DFT results

Q: What does r²SCAN give for Sn migration by the vacancy mechanism in Hf (P63/mmc) (on Hf's site, paired with a vacancy of Hf)?
A: The μ(Sn) at the transition state is 0.01 μB, the transition-state relaxation volume is -10.0 Å3 and the shortest Sn-Hf interatomic distance at the saddle point is 3.08 angstrom.

Task: estimate the r²SCAN result for Sn migration by the vacancy mechanism in ZrC (Fm-3m) (on C's site, paired with a vacancy of C).
Answer: magnetic moment of Sn in the lowest-energy state 0 μB, relaxation volume in the lowest-energy state 21.3 Å3, d_min(Sn-Zr) in the lowest-energy configuration 2.59 angstrom and d_min(Sn-C) in the lowest-energy configuration 3.31 angstrom

Task: estimate the r²SCAN result for migration of the Sn interstitial in NbSi2 (P6222).
Answer: magnetic moment of Sn in the lowest-energy state 0 μB, relaxation volume in the lowest-energy state 26.5 Å3, d_min(Sn-Si) in the lowest-energy configuration 2.68 angstrom and d_min(Sn-Nb) in the lowest-energy configuration 2.71 angstrom